Calculated properties

| formula | space group | case | theory | remark | local spin population from Voronoi analysis [electrons] |
|---|---|---|---|---|---|
| polar orthorhombic HfO2 | Pca2_1 | La-vacancy pair (La_Hf–v_O), charge 0, spin 1/2, on the O site with 3 Hf at a mean 2.10 Å, about C1 symmetry, nucleus: La with 7 O at 2.30 to 2.82 Å, part of the defect, 3.68 Å from the atom with the most spin | PBEsol on HSE06 geometries | the electron may be partly the host's own | 0.199 |
| c-Si | - | Al-Se pair (Al_Si–Se_Si), charge 0, spin 1/2, about C3v symmetry, nucleus: Si with 4 Si at 2.35 to 2.36 Å, 5.83 Å from the atom with the most spin, mean of 3 alike | PBEsol on HSE06 geometries | probably depends on the cell's size | 0.004 |